Compound; System; Functional; Mean coordination bond length ⟨Ca–O(phosphoryl)⟩ [Å]; Average calcium–water bond length [Å]; Number of H-bonds donated by the solute to the outer waters; Number of HOH···solute hydrogen bonds from the outer waters
[Ca(C₂H₄O₇P₂)(H₂O)₅]²⁻ anion in water; "pentagonal bipyramidal, singlet, ligand bound by 2 phosphoryl O, protonated at alcohol O; ligand, in any protonation state: 1-hydroxyethane-1,1-diphosphonate"; B3LYP-D4/C-PCM with 12 explicit outer waters; 2.338; 2.486; 5; 12